Calculated properties

crystal & symmetry & case & theory & calculated bandgap energy [eV] \\
\hline
CrPd3 & I4/mmm & -0.8% biaxial strain in the (001) plane & WC & 0.0 \\